Compound & Space group & Functional & Remark & Volume [Å³/atom] \\
\hline
EuSn₂ & P3̄m1, No. 164 & r2SCAN & doubtful: it relaxed to a cell whose proportions differ from the given one's by over 8% & 31.4 \\